crystal, symmetry, functional, interband ε2 (0.5 eV), interband ε2 (0.75 eV), interband ε2 (1 eV), interband ε2 (1.25 eV), interband ε2 (1.5 eV), interband ε2 (2 eV)
Sc₂HfN₂, R3̄m, DFT (r2SCAN), 40, 69, 40, 30, 21, 12